Computed values

Crystal & Case & Method & Remark & Binding energy E$_{b}$ of the oxygen 1s level with respect to the vacuum level of the surface without adsorbates (calibrated to one measured line) [eV] & O 1s CLS relative to the substrate component [eV] \\
\hline
α-quartz SiO$_{2}$(0001) with a geminal silanol density of 9.7 nm⁻² & O atom (bonded to O and Si of the surface) of reacted atomic O (turned into HO2 (with OH from the slab, on Si)), adsorption density 0.70 nm⁻² & PBEsol ΔSCF on r2SCAN+rVV10 geometries & its lab check passed, but had no case like this; other products may be lower; less sure, as electrons probably drifted into a level that the hole pulls down & 539.19 & 1.21 \\